DFT results

[harmonic transition-state theory on optB88-vdW//rev-vdW-DF2] dissociation of adsorbed cyclo[C(CC)CHCHC(CH)CHCH] into cyclo[C(C)CHCHC(CC)CHCH]* and H* on Ru(0001) (remark: the same calculation in rev-vdW-DF2 missed its lab check on barriers): base-10 logarithm of the forward reaction rate constant in s⁻¹ at 200 °C = 8.5, base-10 logarithm of the forward reaction rate constant in s⁻¹ at 300 °C = 9.4, base-10 logarithm of the forward reaction rate constant in s⁻¹ at 400 °C = 10.0, 300 °C reverse rate constant per site at unit coverages, log10(k/s⁻¹) = 7.3
[harmonic transition-state theory on RPBE//rev-vdW-DF2] CHCCCH(ads) → CHCCC(ads) + H(ads) on the Mo(110) surface: base-10 logarithm of the forward reaction rate constant in s⁻¹ at 200 °C = 4.5, base-10 logarithm of the forward reaction rate constant in s⁻¹ at 300 °C = 6.0, base-10 logarithm of the forward reaction rate constant in s⁻¹ at 400 °C = 7.1, 300 °C reverse rate constant per site at unit coverages, log10(k/s⁻¹) = 4.0, log10 of the reaction probability per incident gas molecule at 300 °C = 0.0
[harmonic transition-state theory on r2SCAN+rVV10//rev-vdW-DF2] reaction Ni(cyclo[C(CHCH3)CHCHCHCH])(EtCp)* → Ni(EtCp)* + cyclo[C(CHCH3)CHCHCHCH]* on Ni-terminated δ-Ni2Si(100) (axes b < a < c) (remark: the same calculation in rev-vdW-DF2 missed its lab check on barriers; the saddle has no imaginary mode on a rigid slab; the barrier may be too low, as DFT didn't follow the whole path): base-10 logarithm of the forward reaction rate constant in s⁻¹ at 200 °C = 7.2, base-10 logarithm of the forward reaction rate constant in s⁻¹ at 300 °C = 8.2, base-10 logarithm of the forward reaction rate constant in s⁻¹ at 400 °C = 8.8, 300 °C reverse rate constant per site at unit coverages, log10(k/s⁻¹) = 5.4
[harmonic transition-state theory on r2SCAN+rVV10//rev-vdW-DF2] the reaction CCHCHCCHCHC* + O* → CCHCHCCHCC* + OH* on Rh(211) (remark: the same calculation in rev-vdW-DF2 missed its lab check on barriers; the slab's lower magnetic state isn't used): common logarithm of the rate constant of the forward reaction in s⁻¹ per site, at 200 °C and unit coverages = -0.8, common logarithm of the rate constant of the forward reaction in s⁻¹ per site, at 300 °C and unit coverages = 1.6, common logarithm of the rate constant of the forward reaction in s⁻¹ per site, at 400 °C and unit coverages = 3.3, 300 °C reverse rate constant per site at unit coverages, log10(k/s⁻¹) = 4.2